{"compound": "MoF6 on the bare (111) surface of bixbyite Y2O3", "system": "coverage 0.52 per nm², intact", "method": "r2SCAN+rVV10", "remark": "at best metastable, as a reacted form is lower in r2SCAN+rVV10", "length of the shortest adsorbate-to-surface F-Y bond [angstrom]": 2.30, "length of the shortest adsorbate-to-surface Mo-O bond [angstrom]": 1.81, "largest change in molybdenum-fluorine bond length on adsorption [angstrom]": 0.251}